Computed values

rhombohedral Ra$_{2}$CuO$_{2}$Cl(0001) surface (R$\bar{3}$m) by r²SCAN+U+rVV10 (remark: may be polar) -> γ$_{surf}$ 1.3 J m-2